Simulation summary

We ran r²SCAN on GeTe [F-43m] and found that its energy relative to the rocksalt structure is 277.5 meV/atom.
We ran vdW-DF-C09 on GeS [P63mc] and found that its energy relative to the rocksalt structure is 215.8 meV/atom.